First-principles data

| Formula | Case | Method | Remark | Result |
|---|---|---|---|---|
| the gas-phase ligand exchange WBr5 + SiH2Cl2 → WHBr4 + SiHBrCl2 | - | transition-state theory with Eckart tunneling on PBE0-D3(BJ)//ωB97X-D3(BJ) | not checked against measurements; strong spin-orbit coupling is left out | common logarithm of the high-pressure limiting rate coefficient in cm³ molecule⁻¹ s⁻¹ at 100 °C -21.9; common logarithm of the high-pressure limiting rate coefficient in cm³ molecule⁻¹ s⁻¹ at 200 °C -20.6; common logarithm of the high-pressure limiting rate coefficient in cm³ molecule⁻¹ s⁻¹ at 300 °C -19.8; common logarithm of the high-pressure limiting rate coefficient in cm³ molecule⁻¹ s⁻¹ at 400 °C -19.2 |
| gas-phase abstraction Rh(EtCp)(cod) + CH3 → Rh(cyclo[C(CHCH3)CHCHCHCH])(cod) + CH4 | cod: 1,5-cyclooctadiene | transition-state theory with Eckart tunneling on ωB97M-V//ωB97X-D3(BJ) | not checked against measurements | common logarithm of the high-pressure limiting rate coefficient in cm³ molecule⁻¹ s⁻¹ at 100 °C -18.4; common logarithm of the high-pressure limiting rate coefficient in cm³ molecule⁻¹ s⁻¹ at 200 °C -17.5; common logarithm of the high-pressure limiting rate coefficient in cm³ molecule⁻¹ s⁻¹ at 300 °C -16.8; common logarithm of the high-pressure limiting rate coefficient in cm³ molecule⁻¹ s⁻¹ at 400 °C -16.2 |
| gas-phase oxidative addition IrCp + H2O → IrHCp(OH) | - | transition-state theory with Eckart tunneling on PW6B95-D3(BJ)//ωB97X-D3(BJ) | the same calculation in ωB97M-V missed its lab check on rates; needs a change of spin, so may be far slower; another path, which needs no crossing of spins, may set the rate; overstated, as the saddle lies below the reactants; may be far slower at low pressure; strong spin-orbit coupling is left out | log₁₀ k_∞ at 100 °C (singlet PES, k_∞ in cm³ molec⁻¹ s⁻¹) -9.3; log₁₀ k_∞ at 200 °C (singlet PES, k_∞ in cm³ molec⁻¹ s⁻¹) -9.3; log₁₀ k_∞ at 300 °C (singlet PES, k_∞ in cm³ molec⁻¹ s⁻¹) -9.5; log₁₀ k_∞ at 400 °C (singlet PES, k_∞ in cm³ molec⁻¹ s⁻¹) -10.0 |
| gas-phase conversion of SiH(CH₃)(OCH₃)₂ to SiH(OCH₃)₃ via protonolysis by CH₃OH with release of CH₄ | - | transition-state theory with Eckart tunneling on PW6B95-D3(BJ)//ωB97X-D3(BJ) | the same calculation in ωB97M-V missed its lab check on rates | common logarithm of the high-pressure limiting rate coefficient in cm³ molecule⁻¹ s⁻¹ at 100 °C -36.0; common logarithm of the high-pressure limiting rate coefficient in cm³ molecule⁻¹ s⁻¹ at 200 °C -31.7; common logarithm of the high-pressure limiting rate coefficient in cm³ molecule⁻¹ s⁻¹ at 300 °C -28.8; common logarithm of the high-pressure limiting rate coefficient in cm³ molecule⁻¹ s⁻¹ at 400 °C -26.8 |